First-principles data

We ran PBEsol on ordered Ir₂ZnGa₀.₅Al₀.₅ in #123 and found that its density is 15.41 g/cm3, its energy relative to the most stable decomposition products is 6 meV per atom and its density of states at the Fermi energy is 0.22 per eV per atom.

When BaNb₄O₁₁ in #182 is calculated with r²SCAN, the density is 5.25 g/cm3, the energy relative to the most stable decomposition products is 22 meV per atom and the cohesive energy of the solid is 6.69 eV atom⁻¹.